Simulation summary

low-density a-InGaZnO<sub>4</sub> model with ρ = 5.53 g·cm⁻³, O atom (bonded to 4 In; 2.97 Å from the defect) at an O vacancy holding two H (charge +2; as one H on metal and a hydroxyl; the missing O was bonded to 2 In and 2 Zn; nearest metals In at 1.9 Å, In at 2.1 Å, Zn at 2.4 Å, Zn at 3.1 Å and Ga at 3.6 Å)
functional: r²SCAN
remark: such values missed their lab check; a learned potential made the glass
C_Q(¹⁷O): 2.12 MHz
asymmetry parameter η of the electric field gradient tensor: 0.73